{"compound": "CoOF3", "space_group": "C2/m", "method": "r2SCAN+U+rVV10", "elastic constant (C44) [GPa]": 2.2, "elastic constant (C55) [GPa]": 7.0, "elastic constant (C66) [GPa]": 31.4, "elastic constant (C15) [GPa]": -4.1, "elastic constant (C25) [GPa]": 0.4, "elastic constant (C35) [GPa]": 0.0}
{"compound": "CoIr6Zn", "space_group": "C2/m", "method": "DFT (r2SCAN)", "elastic constant (C46) [GPa]": 9.3}
{"compound": "Ba3CuPtO6", "space_group": "C2/c", "method": "DFT (r2SCAN)", "elastic constant (C11) [GPa]": 146, "elastic constant (C12) [GPa]": 71.4, "elastic constant (C13) [GPa]": 79.6, "elastic constant (C22) [GPa]": 147, "elastic constant (C23) [GPa]": 63.8, "elastic constant (C33) [GPa]": 170}
{"compound": "ZnCrIrO6", "space_group": "P4_2nm", "method": "DFT (r2SCAN)", "elastic constant (C11) [GPa]": 240, "elastic constant (C12) [GPa]": 190, "elastic constant (C13) [GPa]": 155, "elastic constant (C33) [GPa]": 405, "elastic constant (C44) [GPa]": 97.4, "elastic constant (C66) [GPa]": 167}